Simulation summary

We ran HSE06 on monoclinic Na2Sb2SeS3 (space group Pm, #6) and found that its mean distance from Se to its 6 nearest neighbours is 2.942 Å and its mean distance from S to its 6 nearest neighbours is 2.878 Å.
We ran r²SCAN on monoclinic La5TlSeS3 (space group Cm, #8) and found that its mean distance from Se to its 6 nearest neighbours is 3.061 Å and its mean distance from S to its 6 nearest neighbours is 3.013 Å.
We ran r2SCAN+rVV10 on Cd2Sn4Se5S (space group Cmmm) and found that its mean distance from Se to its 6 nearest neighbours is 2.952 Å.
We ran PBEsol on NaLa2TlSeS3 (space group Pm) and found that its mean distance from Se to its 6 nearest neighbours is 3.057 Å and its mean distance from S to its 6 nearest neighbours is 3.017 Å.
We ran r²SCAN on monoclinic Bi6Sb4SeS (space group C2/m, #12) and found that its mean distance from Se to its 6 nearest neighbours is 3.124 Å and its mean distance from S to its 6 nearest neighbours is 3.060 Å.
We ran PBEsol on monoclinic Ga12Te3Se3S4 (space group P2/m, #10) and found that its mean distance from Se to its 6 nearest neighbours is 2.755 Å and its mean distance from Te to its 6 nearest neighbours is 2.814 Å.
We ran r²SCAN on Cd3S2Se (space group C2/c) and found that its mean distance from Se to its 6 nearest neighbours is 2.813 Å.